Computed values

Rh-on-Rh(111) thermal ALD (precursor: Rh(acac)(CO)2, first co-reactant: O2, second co-reactant: H2), doses: 10 Pa for 2 s then 100 Pa for 10 s then 100 Pa for 10 s, with 5 s purges, acac: acetylacetonate / a mean-field microkinetic model on optB88-vdW//rev-vdW-DF2 (worse than guessing on published processes) (remark: this model missed its lab check; the model has no sink for the precursor's carbon, so any that stays limits growth; self-limited growth) / net GPC (Rh, 100 °C) 1.8 atoms/nm² / net GPC (Rh, 200 °C) 5.2 atoms/nm²